Calculated properties

Calculations on PdFePt₃Ni₃ intermetallic (P4̄m2, No. 115) with PBEsol yield a density of states within about 0.2 eV of the Fermi energy of 1.011 states/eV per atom, a spin polarization near the Fermi level of -40.03 % and a largest on-site spin moment of 3.028 μ_B.